Computed values

Crystal	Functional	Remark	Static dielectric constant
amorphous As31Ga18Se51	r2SCAN	a learned potential made the glass	12.6